Calculated properties

With DFT (LDA), we obtain for CuInSn<sub>2</sub> (P4/mmm) a DOS within ~0.4 eV of E<sub>F</sub> of 0.424 states/eV per atom.
Calculations on cadmium incorporated on the silver sublattice (Cd<sub>Ag</sub>) (site 2 of 2) in Ag<sub>2</sub>La<sub>4</sub>HgSn (Pmmm) (doped with 12.5% cadmium) with DFT-PBEsol yield a DOS within ~0.4 eV of E<sub>F</sub> of 0.961 states/eV per atom.
Calculations on mercury incorporated on the gallium sublattice (Hg<sub>Ga</sub>) (5-fold site) in Ca<sub>2</sub>CuGa<sub>3</sub>Al<sub>4</sub> (C222) (1/9 substitution) with r2SCAN+SOC yield a DOS within ~0.4 eV of E<sub>F</sub> of 0.252 states/eV per atom.
With r2SCAN+rVV10, we obtain for a neutral chromium vacancy (Vac<sub>Cr</sub>) in V<sub>4</sub>Cr (R-3m) (cell size N<sub>atoms</sub> = 35) a DOS within ~0.4 eV of E<sub>F</sub> of 1.237 states/eV per atom.